BaAlSn [P63/mmc] | r²SCAN | CIELAB lightness L* 71 | a* (CIELAB colour) 3 | colour coordinate b* -1 | CIE 1976 a,b chroma 4
BaRhSn intermetallic [#198] | r²SCAN | ΔHf -0.64 eV/atom